Calculated properties

When ordered Ga$_{0.625}$Al$_{0.375}$Se$_{0.875}$S$_{0.125}$ in P3m1 (pressurized to 1 GPa) is calculated with LDA, the calculated E$_{g}$ is 0.77 eV.
We ran GGA-PBEsol on Ta$_{5}$Cu in C2/m and found that its calculated E$_{g}$ is 0.00 eV.
We ran HSEsol on hexagonal close-packed Ru (+1.5% [11$\bar{2}$0] uniaxial strain) and found that its calculated E$_{g}$ is 0.00 eV. Experiment gives unstrained Ru (hexagonal, P63/mmc) a band gap of 0 eV (a metal, no gap).
When TiCoPtZn in I-4m2 is calculated with PBEsol+SOC, the calculated E$_{g}$ is 0.00 eV.